Calculated properties

formula & case & functional & remark & binding energy (positive if bound) relative to 2 separate atoms of interstitial H 4.8 Å into the amorphous Al2O3 (Fermi level at mid-gap of monolayer WSe2) [eV] & binding energy (positive if bound) relative to 2 separate atoms of interstitial H 4.8 Å into the amorphous Al2O3 (Fermi level at the CBM of monolayer WSe2) [eV] \\
\hline
(V_O + 2H) defect near the interface of amorphous Al2O3 with a WSe2 monolayer & z = 1.7 Å into amorphous Al2O3, with z = 0 at interface 1 & HSE06+D3(BJ) & one site in one model; not checked against measurements & 0.62 & 1.60 \\